## MnTe2, (001) film, about 8 Å thick
GGA-PBE results
calculated electronic band gap: 0.00 eV

## Y2GeI2 (R-3m)
r²SCAN0 results
calculated E_g^dir: 1.851 eV

## In2Ga4Se3S3 (Cm)
r²SCAN+rVV10 results
remark: doubtful: it includes the strain energy of another functional's geometry
E_f: -0.71 eV/atom

## (11-20) wurtzite beryllia surface, 13.5 Å film
PW91 results
electron affinity: 1.36 eV
experiment: BeO (P63mc): electron affinity 1.5 eV

## (11-20) TiZrC2 surface (R-3m, #166), 8.0 Å film
GGA-PBE results
WF: 3.70 eV

## TiSn2Se6 (R-3), sheet, 1 layer
LDA results
WF: 6.09 eV

## CdZnS2 (P-4m2, #115)
PBE+U results
E_mix (ref. CdS and ZnS, both F-43m): 18.83 meV atom⁻¹

## (11-20) Sn3C2Ge surface (P3m1, #156), 3.7 Å film
LDA results
electron affinity: 4.38 eV

## Mg4S3Te (Pm, #6)
GGA-PBEsol results
static k value: 7.6

## B2 ruthenium aluminide (Pm-3m, #221), neutral Al(Ru) defect, 32-atom cell
GGA-PBEsol results
electronic DOS in a window of about ±0.4 eV centered on the Fermi energy: 0.644 states/eV per atom

## (010) Ni2GeSi surface (P21/m, #11), 5.1 Å film
r²SCAN results
remark: doubtful: it includes the strain energy of another functional's geometry
surface energy σ: 1.76 J/m^2

## Mo2SSe3 (Pmn21, #31), atomically thin sheet, 2 layers
GGA-PBEsol results
remark: doubtful
electron affinity: 4.38 eV

## (110) zincblende SiGe surface, 21.8 Å film, hydrogen-capped
LDA results
remark: doubtful: it includes the strain energy of another functional's geometry
excess energy per unit surface area vs. the bulk and free H2 molecules: 0.080 J/m^2

## In2ScN3 (Cmc21, #36)
HSE06 results
calculated E_g^dir: 2.692 eV

## TiWMoC2 (R3m), neutral C vacancy (next to 3 Mo and 3 W), 35-atom cell
SCAN results
electronic DOS in a window of about ±0.4 eV centered on the Fermi energy: 0.530 states/eV per atom

## (010) NiPtGeSi surface (P21/m, #11), 5.4 Å film
GGA-PBE results
electronic DOS in a window of about ±0.2 eV centered on the Fermi energy: 0.582 states/eV per atom